DFT results

We ran r2SCAN+rVV10//rev-vdW-DF2 on the sublimation of 2 BeCl$_{2}$(s) to Be$_{2}$Cl$_{4}$(g) (chain structure, space group Ibam, 2 formula units per primitive cell) (remark: the same calculation in rev-vdW-DF2 missed its lab check on differences between like compounds) and found that its energy of sublimation in the static-lattice approximation is 162.2 kJ/mol and its enthalpy change on sublimation at 298 K is 158.3 kJ/mol. We ran PBE0-D4//rev-vdW-DF2 on solid Mg(tmeda)(hfac)2 (molecular crystal, space group C2/c, 2 formula units per primitive cell) (remark: the same calculation in rev-vdW-DF2 missed its lab check on differences between like compounds) and found that its energy of sublimation in the static-lattice approximation is 100.4 kJ/mol, its heat of sublimation at 298 K (approximated as static energy − 2RT) is 95.4 kJ/mol and its D4 London dispersion contribution to the sublimation energy (no vibrations) is 106.9 kJ/mol. We ran r2SCAN+rVV10//rev-vdW-DF2 on the sublimation Ga2(C4H11N2)2(Me)4(s) → Ga2(C4H11N2)2(Me)4(g) (C4H11N2 has SMILES CC(C)(C)N[NH-]) (molecular crystal, space group Pca21, 4 formula units per primitive cell, an ordered model of a disordered crystal) (remark: the same calculation in rev-vdW-DF2 missed its lab check on differences between like compounds) and found that its energy of sublimation in the static-lattice approximation is 126.2 kJ/mol and its heat of sublimation at 298 K (approximated as static energy − 2RT) is 121.3 kJ/mol. We ran rev-vdW-DF2 on solid Ga(C3H9OP)Cl3 (C3H9OP has SMILES CP(C)(C)=O) (molecular crystal, space group Cc, 2 formula units per primitive cell) (remark: this method missed its lab check on differences between like compounds; this functional's sublimation energies depend on the pseudopotentials) and found that its energy of sublimation in the static-lattice approximation is 123.1 kJ/mol, its enthalpy change on sublimation at 298 K is 119.0 kJ/mol, its intermolecular cohesive energy (molecules fixed in their crystal conformation) is 147.1 kJ/mol and its intramolecular energy change on going from the crystal conformation to the relaxed gas-phase conformation is -24.0 kJ/mol. We ran rev-vdW-DF2 on the sublimation 1/6 Al6(C3H7N)6H6(s) → AlC3H8N(g) (C3H7N has SMILES CC(C)[N-2]) (molecular crystal, space group P-1, 4 formula units per primitive cell) (remark: this method missed its lab check on differences between like compounds; this functional's sublimation energies depend on the pseudopotentials) and found that its energy of sublimation in the static-lattice approximation is 546.4 kJ/mol and its heat of sublimation at 298 K (approximated as static energy − 2RT) is 541.4 kJ/mol. We ran r2SCAN+rVV10//rev-vdW-DF2 on solid-phase W(C$_{2}$HF$_{6}$P)(CO)$_{5}$ (with C$_{2}$HF$_{6}$P given by the SMILES FC(F)(F)PC(F)(F)F) (molecular crystal, space group P-1, 2 formula units per primitive cell) (remark: the same calculation in rev-vdW-DF2 missed its lab check on differences between like compounds) and found that its energy of sublimation in the static-lattice approximation is 103.3 kJ/mol and its enthalpy change on sublimation at 298 K is 97.8 kJ/mol. We ran rev-vdW-DF2 on Sn(NO$_{3}$)$_{4}$ in solid form (molecular crystal, space group P21/c, 4 formula units per primitive cell) (remark: this method missed its lab check on differences between like compounds; this functional's sublimation energies depend on the pseudopotentials) and found that its energy of sublimation in the static-lattice approximation is 82.2 kJ/mol, its enthalpy change on sublimation at 298 K is 76.9 kJ/mol, its intermolecular cohesive energy (molecules fixed in their crystal conformation) is 85.1 kJ/mol and its intramolecular energy change on going from the crystal conformation to the relaxed gas-phase conformation is -2.8 kJ/mol. When solid Al(C9H15N2)(Me)2 (C9H15N2 has SMILES CC(C)(C)NCc1ccc[n-]1) (molecular crystal, space group P21/c, 4 formula units per primitive cell) is calculated with r2SCAN-D4//rev-vdW-DF2 (remark: the same calculation in rev-vdW-DF2 missed its lab check on differences between like compounds), the energy of sublimation in the static-lattice approximation is 110.9 kJ/mol, the heat of sublimation at 298 K (approximated as static energy − 2RT) is 106.0 kJ/mol and the D4 London dispersion contribution to the sublimation energy (no vibrations) is 56.3 kJ/mol. When solid Ga(hfac)3 (molecular crystal, space group P21/c, 4 formula units per primitive cell, hypothetical packing copied from the Cr analogue) is calculated with PBE0-D4//rev-vdW-DF2 (remark: the same calculation in rev-vdW-DF2 missed its lab check on differences between like compounds), the energy of sublimation in the static-lattice approximation is 108.1 kJ/mol, the enthalpy change on sublimation at 298 K is 102.6 kJ/mol and the D4 London dispersion contribution to the sublimation energy (no vibrations) is 127.1 kJ/mol. When solid In(C12H22N3)(Me)2 (C12H22N3 has SMILES CN(C)Cc1ccc(CNC(C)(C)C)[n-]1) (molecular crystal, space group P21/c, 4 formula units per primitive cell, hypothetical packing copied from the Al analogue) is calculated with r2SCAN-D4//rev-vdW-DF2 (remark: the same calculation in rev-vdW-DF2 missed its lab check on differences between like compounds; the real compound may be bridged, and far less volatile), the energy of sublimation in the static-lattice approximation is 115.3 kJ/mol, the heat of sublimation at 298 K (approximated as static energy − 2RT) is 110.3 kJ/mol and the D4 London dispersion contribution to the sublimation energy (no vibrations) is 70.4 kJ/mol. We ran r2SCAN+rVV10//rev-vdW-DF2 on Nb$_{4}$Cl$_{16}$F$_{4}$ sublimation (molecular crystal, space group P-1, 1 formula unit per primitive cell) (remark: the same calculation in rev-vdW-DF2 missed its lab check on differences between like compounds) and found that its energy of sublimation in the static-lattice approximation is 161.8 kJ/mol and its enthalpy change on sublimation at 298 K is 156.9 kJ/mol. We ran PBE0-D4//rev-vdW-DF2 on the sublimation Ga2(tBu)4(C2H4N)2(s) → Ga2(tBu)4(C2H4N)2(g) (C2H4N has SMILES [CH-]=NC) (molecular crystal, space group P21/c, 2 formula units per primitive cell) (remark: the same calculation in rev-vdW-DF2 missed its lab check on differences between like compounds) and found that its energy of sublimation in the static-lattice approximation is 113.2 kJ/mol, its heat of sublimation at 298 K (approximated as static energy − 2RT) is 108.3 kJ/mol and its D4 London dispersion contribution to the sublimation energy (no vibrations) is 127.8 kJ/mol. When solid Ru(C6H4F3S)(C5H5) (molecular crystal, space group P-1, 2 formula units per primitive cell) is calculated with rev-vdW-DF2 (remark: this method missed its lab check on differences between like compounds; this functional's sublimation energies depend on the pseudopotentials), the energy of sublimation in the static-lattice approximation is 96.3 kJ/mol, the enthalpy change on sublimation at 298 K is 90.5 kJ/mol, the intermolecular cohesive energy (molecules fixed in their crystal conformation) is 97.4 kJ/mol and the intramolecular energy change on going from the crystal conformation to the relaxed gas-phase conformation is -1.1 kJ/mol. We ran PBE0-D4//rev-vdW-DF2 on solid Ba(C11H21N2)2 (C11H21N2 has SMILES CC(=CC(C)=NC(C)C)[N-]C(C)C) (molecular crystal, space group C2/c, 2 formula units per primitive cell, hypothetical packing copied from the Sr analogue) (remark: the same calculation in rev-vdW-DF2 missed its lab check on differences between like compounds) and found that its energy of sublimation in the static-lattice approximation is 124.2 kJ/mol, its heat of sublimation at 298 K (approximated as static energy − 2RT) is 119.2 kJ/mol and its D4 London dispersion contribution to the sublimation energy (no vibrations) is 152.1 kJ/mol. When solid Ga(thf)Cl3 (molecular crystal, space group P21/m, 2 formula units per primitive cell) is calculated with r2SCAN-D4//rev-vdW-DF2 (remark: the same calculation in rev-vdW-DF2 missed its lab check on differences between like compounds), the energy of sublimation in the static-lattice approximation is 88.6 kJ/mol, the enthalpy change on sublimation at 298 K is 83.5 kJ/mol and the D4 London dispersion contribution to the sublimation energy (no vibrations) is 44.0 kJ/mol. When the sublimation 1/2 Ga2(C7H17N2O)2(Me)4(s) → GaC9H23N2O(g) (C7H17N2O has SMILES CN(C)CC([O-])CN(C)C) (molecular crystal, space group P-1, 1 formula unit per primitive cell, hypothetical packing copied from the In analogue, an ordered model of a disordered crystal) is calculated with r2SCAN-D4//rev-vdW-DF2 (remark: the same calculation in rev-vdW-DF2 missed its lab check on differences between like compounds), the energy of sublimation in the static-lattice approximation is 114.3 kJ/mol and the heat of sublimation at 298 K (approximated as static energy − 2RT) is 109.4 kJ/mol. We ran rev-vdW-DF2 on solid Sn(S2CNEt2)2(Me)2 (molecular crystal, space group C2/c, 6 formula units per primitive cell) (remark: this method missed its lab check on differences between like compounds; this functional's sublimation energies depend on the pseudopotentials) and found that its energy of sublimation in the static-lattice approximation is 150.3 kJ/mol, its enthalpy change on sublimation at 298 K is 146.7 kJ/mol, its intermolecular cohesive energy (molecules fixed in their crystal conformation) is 165.3 kJ/mol and its intramolecular energy change on going from the crystal conformation to the relaxed gas-phase conformation is -15.0 kJ/mol. We ran PBE0-D4//rev-vdW-DF2 on Mg(C$_{5}$H$_{5}$)$_{2}$ in solid form (molecular crystal, space group P21/c, 2 formula units per primitive cell, hypothetical packing copied from the Fe analogue) (remark: the same calculation in rev-vdW-DF2 missed its lab check on differences between like compounds) and found that its energy of sublimation in the static-lattice approximation is 72.1 kJ/mol, its enthalpy change on sublimation at 298 K is 65.8 kJ/mol and its D4 London dispersion contribution to the sublimation energy (no vibrations) is 71.8 kJ/mol. We ran r2SCAN+rVV10//rev-vdW-DF2 on the sublimation 1/4 Cu4(C3H5O2)4(s) → CuC3H5O2(g) (C3H5O2 has SMILES CCC(=O)[O-]) (molecular crystal, space group P-1, 2 formula units per primitive cell, an ordered model of a disordered crystal) (remark: the same calculation in rev-vdW-DF2 missed its lab check on differences between like compounds; the crystal's bond lengths may be wrong, to judge by measurements) and found that its energy of sublimation in the static-lattice approximation is 305.1 kJ/mol and its heat of sublimation at 298 K (approximated as static energy − 2RT) is 300.2 kJ/mol. When solid In(Me)3 (molecular crystal, space group P42/n, 8 formula units per primitive cell) is calculated with rev-vdW-DF2 (remark: this method missed its lab check on differences between like compounds; the crystal has an imaginary mode; this functional's sublimation energies depend on the pseudopotentials), the energy of sublimation in the static-lattice approximation is 68.9 kJ/mol, the enthalpy change on sublimation at 298 K is 60.9 kJ/mol, the intermolecular cohesive energy (molecules fixed in their crystal conformation) is 72.7 kJ/mol and the intramolecular energy change on going from the crystal conformation to the relaxed gas-phase conformation is -3.8 kJ/mol. We ran rev-vdW-DF2 on the sublimation In2(C7H17N2O)2(Me)4(s) → In2(C7H17N2O)2(Me)4(g) (C7H17N2O has SMILES CN(C)CC([O-])CN(C)C) (molecular crystal, space group P-1, 1 formula unit per primitive cell, an ordered model of a disordered crystal) (remark: this method missed its lab check on differences between like compounds; this functional's sublimation energies depend on the pseudopotentials) and found that its energy of sublimation in the static-lattice approximation is 140.6 kJ/mol, its enthalpy change on sublimation at 298 K is 138.4 kJ/mol, its intermolecular cohesive energy (molecules fixed in their crystal conformation) is 147.0 kJ/mol and its intramolecular energy change on going from the crystal conformation to the relaxed gas-phase conformation is -6.5 kJ/mol. When solid Mg(C8H20N2)(hfac)2 (C8H20N2 has SMILES CCN(CC)CCN(C)C) (molecular crystal, space group P21/c, 4 formula units per primitive cell, an ordered model of a disordered crystal) is calculated with r2SCAN-D4//rev-vdW-DF2 (remark: the same calculation in rev-vdW-DF2 missed its lab check on differences between like compounds), the energy of sublimation in the static-lattice approximation is 112.5 kJ/mol, the heat of sublimation at 298 K (approximated as static energy − 2RT) is 107.6 kJ/mol and the D4 London dispersion contribution to the sublimation energy (no vibrations) is 71.5 kJ/mol. When the sublimation 1/2 In2(dmap)2(Me)4(s) → InC7H18NO(g) (molecular crystal, space group P21/c, 4 formula units per primitive cell, an ordered model of a disordered crystal) is calculated with rev-vdW-DF2 (remark: this method missed its lab check on differences between like compounds; this functional's sublimation energies depend on the pseudopotentials), the energy of sublimation in the static-lattice approximation is 129.9 kJ/mol and the heat of sublimation at 298 K (approximated as static energy − 2RT) is 124.9 kJ/mol. When the sublimation 1/2 Zr2(acac)2(OiPr)6(s) → ZrC14H28O5(g) (molecular crystal, space group P-1, 1 formula unit per primitive cell) is calculated with r2SCAN+rVV10//rev-vdW-DF2 (remark: the same calculation in rev-vdW-DF2 missed its lab check on differences between like compounds; the volume may be wrong, to judge by measurements), the energy of sublimation in the static-lattice approximation is 185.1 kJ/mol and the enthalpy change on sublimation at 298 K is 181.6 kJ/mol. When solid Zr(C8H9)(C7H7) (C8H9 has SMILES C=CCc1ccc[cH-]1, C7H7 has SMILES C1=CC=C[CH-]C=C1) (molecular crystal, space group P21/c, 4 formula units per primitive cell, an ordered model of a disordered crystal) is calculated with PBE0-D4//rev-vdW-DF2 (remark: the same calculation in rev-vdW-DF2 missed its lab check on differences between like compounds), the energy of sublimation in the static-lattice approximation is 95.6 kJ/mol, the heat of sublimation at 298 K (approximated as static energy − 2RT) is 90.6 kJ/mol and the D4 London dispersion contribution to the sublimation energy (no vibrations) is 101.5 kJ/mol. When solid Si6O7Cl10 (SMILES Cl[Si]1(Cl)O[Si](Cl)(Cl)O[Si]2(Cl)O[Si](Cl)(Cl)O[Si](Cl)(Cl)O[Si](Cl)(O1)O2) (molecular crystal, space group P21/m, 2 formula units per primitive cell) is calculated with PBE0-D4//rev-vdW-DF2 (remark: the same calculation in rev-vdW-DF2 missed its lab check on differences between like compounds), the energy of sublimation in the static-lattice approximation is 165.3 kJ/mol, the heat of sublimation at 298 K (approximated as static energy − 2RT) is 160.3 kJ/mol and the D4 London dispersion contribution to the sublimation energy (no vibrations) is 194.4 kJ/mol. We ran PBE0-D4//rev-vdW-DF2 on solid Ti(C5Me5)(C3H3N2)3 (C3H3N2 has SMILES c1cn[n-]c1) (molecular crystal, space group C2/c, 4 formula units per primitive cell) (remark: the same calculation in rev-vdW-DF2 missed its lab check on differences between like compounds) and found that its energy of sublimation in the static-lattice approximation is 127.5 kJ/mol, its heat of sublimation at 298 K (approximated as static energy − 2RT) is 122.6 kJ/mol and its D4 London dispersion contribution to the sublimation energy (no vibrations) is 135.8 kJ/mol. When solid Co(C8H7F3NO2)2 (C8H7F3NO2 has SMILES Cc1nc(C=C([O-])C(F)(F)F)oc1C) (molecular crystal, space group P21/c, 4 formula units per primitive cell) is calculated with PBE0-D4//rev-vdW-DF2 (remark: the same calculation in rev-vdW-DF2 missed its lab check on differences between like compounds), the energy of sublimation in the static-lattice approximation is 127.3 kJ/mol, the heat of sublimation at 298 K (approximated as static energy − 2RT) is 122.4 kJ/mol and the D4 London dispersion contribution to the sublimation energy (no vibrations) is 134.0 kJ/mol. When the sublimation Al2(NHtBu)2(NMe2)4(s) → Al2(NHtBu)2(NMe2)4(g) (molecular crystal, space group P21/c, 2 formula units per primitive cell) is calculated with PBE0-D4//rev-vdW-DF2 (remark: the same calculation in rev-vdW-DF2 missed its lab check on differences between like compounds), the energy of sublimation in the static-lattice approximation is 107.4 kJ/mol, the heat of sublimation at 298 K (approximated as static energy − 2RT) is 102.4 kJ/mol and the D4 London dispersion contribution to the sublimation energy (no vibrations) is 127.3 kJ/mol. We ran PBE0-D4//rev-vdW-DF2 on solid Si12H12O18 (SMILES O1[SiH]2O[SiH]3O[SiH]4O[SiH]1O[SiH]1O[SiH](O2)O[SiH]2O[SiH]5O[SiH](O[SiH](O2)O3)O[SiH](O[SiH](O5)O1)O4) (molecular crystal, space group Pbca, 8 formula units per primitive cell) (remark: the same calculation in rev-vdW-DF2 missed its lab check on differences between like compounds) and found that its energy of sublimation in the static-lattice approximation is 171.4 kJ/mol, its heat of sublimation at 298 K (approximated as static energy − 2RT) is 166.5 kJ/mol and its D4 London dispersion contribution to the sublimation energy (no vibrations) is 200.7 kJ/mol. We ran r2SCAN-D4//rev-vdW-DF2 on Mn(CO)5H (solid) (molecular solid, C2/c, 4 f.u. per primitive cell) (remark: the same calculation in rev-vdW-DF2 missed its lab check on differences between like compounds) and found that its energy of sublimation in the static-lattice approximation is 60.7 kJ/mol, its enthalpy change on sublimation at 298 K is 56.1 kJ/mol and its D4 London dispersion contribution to the sublimation energy (no vibrations) is 36.3 kJ/mol. When solid Ti(C7H7)(C5H4Me) (C7H7 has SMILES C1=CC=C[CH-]C=C1) (molecular crystal, space group P21/c, 4 formula units per primitive cell, hypothetical packing copied from the Zr analogue) is calculated with r2SCAN+rVV10//rev-vdW-DF2 (remark: the same calculation in rev-vdW-DF2 missed its lab check on differences between like compounds), the energy of sublimation in the static-lattice approximation is 107.7 kJ/mol and the enthalpy change on sublimation at 298 K is 102.0 kJ/mol.